- HfCo₆P₄ (P6̄m2): DFT-r2SCAN magnetisation 0.36 T, spin polarisation at Fermi level 41 %